Simulation summary

According to r2SCAN-L, ordered PbTe0.5Se0.5 (Pmma) has an alloy formation enthalpy from the Cmcm parent compounds PbTe and PbSe of 33.03 meV per atom.